LuAlO3 (P63/mmc, No. 194) by HSE06 → calculated energy gap 5.30 eV
In6ReO12 (R-3, No. 148) by r2SCAN → magnetization M 0.00 μB/atom
Sc4Co3Ag (P4/mmm, No. 123) by r2SCAN → DOS(EF) 0.39 per eV per atom
Hf3Mn2Ni (P4/mmm, No. 123) by r2SCAN → interband ε2 at 3 eV 22, interband ε2 at 5 eV 12
ordered CrAs0.75P0.25 (Pmm2, No. 25) by r2SCAN → maximum integrated spin magnetization within an atomic sphere 2.74 μ_B, stabilization energy of the best altermagnetic state over the best competing magnetic state -4.7 meV per magnetic atom
SrPdTe (P63/mmc, No. 194) by r²SCAN+rVV10 → first-neighbor distance r(Pd–Te) 2.67 Å, first-neighbor distance r(Sr–Pd) 3.40 Å
Na2FeO4 (Cmcm, No. 63) by r²SCAN+U → electron effective mass mn* (density of states) 9.6 m0, conduction-band effective DOS at 300 K 7.4e+20 per cm³, spacing of the two lowest conduction bands in the spin channel of the CBM 0.15 eV, hole eff. mass 5.0 m0, valence-band density-of-states effective mass 4.8 m0, VB effective density of states at 300 K 2.7e+20 per cm³
CaLaCuFeO6 (Pc, No. 7) by r²SCAN+U → calculated E_CBM − E_VBM in the gapped spin channel 2.35 eV
Y5Co2 (C2/c, No. 15) by r2SCAN → shear modulus 19.5 GPa, Young's modulus E 51.3 GPa, Poisson's ratio 0.32, mass density 5.25 g/cm³, incompressibility K 46.9 GPa, universal anisotropy index A^U 0.74
YMgNi4Sn2 (R-3m, No. 166) by r2SCAN → first-neighbor distance r(Mg–Ni) 2.45 Å, first-neighbor distance r(Ni–Sn) 2.56 Å, first-neighbor distance r(Y–Ni) 2.92 Å
In3Ga4Sn4 (Amm2, No. 38) by r2SCAN → width of the photon-energy range with hyperbolic dispersion 0.00 eV, average interband contribution to Im(ε) in the 800–2500 nm range 117
Hf2ZrIrCu2Al3 (Amm2, No. 38) by r2SCAN → reflectivity (450 nm) 48 %, reflectivity (550 nm) 51 %, reflectivity (633 nm) 52 %, reflectivity (650 nm) 51 %